BaCuCoAs2(100) (I-4m2, no. 119), 4.1 Å thin film by PBE -> mean distance to the nearest neighbour 2.476 Å, distance between the film's outermost nuclei 4.094 Å, shortest distance between two atoms 2.267 Å
ScZnAlO4 (R3m, no. 160) by HSEsol -> computed band gap 4.13 eV